Computed values

intermetallic YPb3 (space group Pm-3m, no. 221), Ca replacing Y, 25% Ca by revTPSS -> density of electronic states g(E) within roughly 0.4 eV on either side of the Fermi level 0.541 states/eV per atom
NbSe2 (niobium(IV) selenide) (space group P63/mmc, no. 194), Sc replacing Nb (site 2 of 2), 1 in 12 by rev-vdW-DF2 -> density of electronic states g(E) within roughly 0.4 eV on either side of the Fermi level 0.603 states/eV per atom
barium lanthanum copper oxide (BaLaCuO4) (space group Fmm2, no. 42) by r²SCAN -> density of electronic states g(E) within roughly 0.4 eV on either side of the Fermi level 0.262 states/eV per atom
intermetallic Nb3Mo13 (space group Amm2, no. 38) by GGA-PBEsol -> density of electronic states g(E) within roughly 0.4 eV on either side of the Fermi level 0.559 states/eV per atom
A15 Nb3Rh by LDA -> density of electronic states g(E) within roughly 0.4 eV on either side of the Fermi level 0.935 states/eV per atom
Ag4Zn2Al (space group Cmmm) by HISS (remark: doubtful) -> density of electronic states g(E) within roughly 0.4 eV on either side of the Fermi level 0.219 states/eV per atom
ScTe (scandium monotelluride) (space group P63/mmc, no. 194), Sb replacing Sc, 1 in 16 by optB88-vdW -> density of electronic states g(E) within roughly 0.4 eV on either side of the Fermi level 0.731 states/eV per atom
intermetallic Ca2RhAl3 (space group R-3m, no. 166) by rev-vdW-DF2 -> density of electronic states g(E) within roughly 0.4 eV on either side of the Fermi level 0.514 states/eV per atom
La2Au3Zn6 (space group P31m), neutral Au-on-Zn antisite (8-fold site), 33-atom cell by BEEF-vdW -> density of electronic states g(E) within roughly 0.4 eV on either side of the Fermi level 0.597 states/eV per atom
hafnium tantalum carbide (Hf3Ta4C7) (space group P-1, no. 2), W replacing Hf (site 2 of 2), 1 in 6 by HSEsol -> density of electronic states g(E) within roughly 0.4 eV on either side of the Fermi level 0.240 states/eV per atom
Ni3N (trinickel nitride) (space group P6322, no. 182) by GGA-PBEsol -> density of electronic states g(E) within roughly 0.4 eV on either side of the Fermi level 0.701 states/eV per atom
intermetallic TaW2 (space group P63/mmc, no. 194) by GGA-PBEsol -> density of electronic states g(E) within roughly 0.4 eV on either side of the Fermi level 0.841 states/eV per atom, G_Hill 83.13 GPa, Young's modulus (Voigt–Reuss–Hill average) 226.1 GPa, stiffness matrix element C11 408.3 GPa, stiffness matrix element C12 200.6 GPa, stiffness matrix element C13 209.2 GPa
scandium iridium nickel boride (ScIr2NiB) (space group P4/mmm, no. 123), neutral B on the Ni site, 30-atom cell by HISS -> density of electronic states g(E) within roughly 0.4 eV on either side of the Fermi level 0.185 states/eV per atom
HfPtNiZn (space group I-4m2) by SG4 -> density of electronic states g(E) within roughly 0.4 eV on either side of the Fermi level 0.478 states/eV per atom
Hf6RhSn2 (space group P-62m) by rev-vdW-DF2 -> density of electronic states g(E) within roughly 0.4 eV on either side of the Fermi level 0.839 states/eV per atom
CoPtPdNi (space group I-4m2), neutral Co vacancy, 32-atom cell by v2-sregTM -> density of electronic states g(E) within roughly 0.4 eV on either side of the Fermi level 1.074 states/eV per atom, near-E_F spin polarization -52.97 %, total spin moment per cell 24.77 μB, largest local magnetic moment (spin contribution) 1.990 μB
UGa3 (space group Pm-3m), neutral B interstitial, 32-atom cell by LDA -> density of electronic states g(E) within roughly 0.4 eV on either side of the Fermi level 1.300 states/eV per atom, total spin moment per cell 0.000 μB, largest local magnetic moment (spin contribution) 1.729 μB
calcium arsenide (Ca5As3) (space group P63/mcm, no. 193), Sr replacing Ca (14-fold site), 1 in 20 by vdW-DF-cx -> density of electronic states g(E) within roughly 0.4 eV on either side of the Fermi level 0.233 states/eV per atom
Sc6SbAs3S2 (space group P-1, no. 2), W replacing Sc (next to 3 As, 2 S and 1 Sb), 1 in 18 by HSE -> density of electronic states g(E) within roughly 0.4 eV on either side of the Fermi level 0.242 states/eV per atom
LaIrCoP2 (space group I-4m2) by TASK -> density of electronic states g(E) within roughly 0.4 eV on either side of the Fermi level 0.603 states/eV per atom
intermetallic Ag3AuGa3 (space group Amm2, no. 38) by GGA-PBEsol -> density of electronic states g(E) within roughly 0.4 eV on either side of the Fermi level 0.352 states/eV per atom
Au (space group Im-3m), As substituting for Au, 1 in 32 by BEEF-vdW -> density of electronic states g(E) within roughly 0.4 eV on either side of the Fermi level 0.297 states/eV per atom
tantalum palladium sulfide (Ta2PdS6) (space group C2/m, no. 12), Ge replacing S (site 3 of 3), 1 in 18 by HSEsol -> density of electronic states g(E) within roughly 0.4 eV on either side of the Fermi level 0.186 states/eV per atom
calcium nickel aluminum silicide (Ca2Ni3AlSi4) (space group P-4m2, no. 115) by LDA -> density of electronic states g(E) within roughly 0.4 eV on either side of the Fermi level 0.407 states/eV per atom